Calculated properties

We ran HSE06 on r2SCAN geometries on β-Ga2O3 (C2/m) with S on 2.78% of the O sites (1.6×10²¹ cm⁻³) (periodic array of neutral dopants, site beside 3 Ga (1 of them tetrahedral), at the undoped r2SCAN lattice, no spin-orbit coupling) (remark: not checked against measurements; the valence band edge is ill-defined) and found that its computed mean energy of the S p level in the gap (above the valence band edge) is 0.55 eV, its computed bottom of the S p level in the gap (above the valence band edge) is 0.33 eV, its computed top of the S p level in the gap (above the valence band edge) is 0.67 eV, its electron occupancy of the S p-derived defect level in the gap is 100 % and its share on S of the S p level in the gap is 37 %.